r²SCAN predicts that a neutral Fe-on-Ni antisite (site 3 of 5) in FeNi5 (space group Amm2) (36-atom cell, Fe-rich) has a formation energy E_f of -0.31 eV.
r²SCAN predicts that a neutral Sn vacancy (5-fold site) in Ca2Pt4ZnSn3 (space group P-4m2) (30-atom cell, from the pure elements) has a formation energy E_f of 1.92 eV.
r²SCAN gives a neutral S-on-Sn antisite (next to 3 S and 3 Se) in Sn2Ge2S3Se5 (space group P3m1) (36-atom cell, from the pure elements) (remark: doubtful: it includes the strain energy of another functional's geometry) a formation energy E_f of 2.57 eV.
r2SCAN+D3(BJ) predicts that a neutral F interstitial in Bi2InSb3Te9 (space group P3m1) (45-atom cell, from the pure elements) has a formation energy E_f of -2.38 eV.
r²SCAN gives a neutral Ga vacancy (site 2 of 4) in Ga4Al3N5P2 (space group Cm) (28-atom cell, from the pure elements) a formation energy E_f of 5.97 eV.
DFT-LDA gives the neutral Au_Y defect in In8AuY2 (space group No. 65) (33-atom supercell, elemental reference states) (remark: doubtful: it includes the strain energy of another functional's geometry) a formation energy E_f of 2.29 eV.
r2SCAN+SOC predicts that the neutral V_Pt defect in PtGe2 (space group No. 2) (36-atom cell, Ge-rich growth conditions) (remark: doubtful: it includes the strain energy of another functional's geometry) has a formation energy E_f of 2.06 eV.
GGA-PBEsol predicts that a neutral Mg-on-Cd antisite (site 2 of 5) in Mg3Cd5S8 (space group R3m) (48-atom cell, from the pure elements) has a formation energy E_f of -1.60 eV.
r²SCAN predicts that the neutral V_Sc defect (next to 3 P and 3 S) in Sc6P2S3O (space group No. 2) (36-atom supercell, elemental reference states) has a formation energy E_f of 2.76 eV.
r²SCAN predicts that a neutral V vacancy in V6IrGa (space group Pm-3) (32-atom cell, from the pure elements) has a formation energy E_f of 2.85 eV.
r2SCAN+D3(BJ)-ATM gives the neutral V_In defect (site 1 of 3) in ordered Sc0.125In0.75Ga0.125N (space group No. 12) (32-atom supercell, elemental reference states) (remark: doubtful: it includes the strain energy of another functional's geometry) a formation energy E_f of 5.28 eV.
HSE gives the neutral V_Co defect in Ni2CoMo (space group No. 139) (36-atom supercell, elemental reference states) (remark: doubtful: it includes the strain energy of another functional's geometry) a formation energy E_f of 0.48 eV.
DFT-LDA gives the neutral V_Ge defect in WNbGeSi3 (space group No. 99) (24-atom supercell, elemental reference states) (remark: doubtful: it includes the strain energy of another functional's geometry) a formation energy E_f of 3.07 eV.
r2SCAN+rVV10 predicts that the neutral Xe_i defect in FeCaSbO5 (space group No. 15) (32-atom supercell, elemental reference states) (remark: doubtful: it includes the strain energy of another functional's geometry) has a formation energy E_f of 4.94 eV.
OFR2 predicts that the neutral Ag_Co defect in Cu4AgCo (space group No. 99) (54-atom supercell, elemental reference states) (remark: doubtful: it includes the strain energy of another functional's geometry) has a formation energy E_f of 0.09 eV.
r²SCAN gives the neutral F_i defect in AlSeO4F (space group No. 2) (28-atom supercell, elemental reference states) a formation energy E_f of 1.09 eV.
r²SCAN gives the neutral Nb_Ta defect in CoRu5NbTa (space group No. 123) (32-atom supercell, elemental reference states) a formation energy E_f of 0.23 eV.
HSE gives a neutral Si vacancy in Ta3Si2 (space group P4/mbm) (30-atom cell, Si-rich) (remark: doubtful: it includes the strain energy of another functional's geometry) a formation energy E_f of 1.85 eV.
MS1 predicts that the neutral Cu_i defect in Ga6InSb7 (space group No. 160) (42-atom supercell, elemental reference states) (remark: doubtful: it includes the strain energy of another functional's geometry) has a formation energy E_f of 1.25 eV.
GGA-PBEsol predicts that the neutral Pt_Hf defect in PdPtHfSc (space group No. 216) (32-atom supercell, elemental reference states) has a formation energy E_f of -0.78 eV.
PET-OMAD-S (machine-learned potential) predicts that the neutral V_Mo defect in MoTa2 (space group No. 164) (36-atom cell, Ta-rich growth conditions) has a formation energy E_f of 3.05 eV.
AM05 gives the neutral Mo_Ti defect (10-fold site) in Mo2WTi3B4 (space group No. 38) (30-atom supercell, elemental reference states) (remark: doubtful: it includes the strain energy of another functional's geometry) a formation energy E_f of 0.09 eV.
r2SCAN+rVV10 gives the neutral V_O defect (site 2 of 3) in KCrC4H4O10 (space group No. 12) (40-atom supercell, elemental reference states) (remark: doubtful: it includes the strain energy of another functional's geometry) a formation energy E_f of 4.61 eV.
r²SCAN gives the neutral Se_i defect in In2CuAgSe2Te2 (space group No. 5) (32-atom supercell, elemental reference states) a formation energy E_f of 1.16 eV.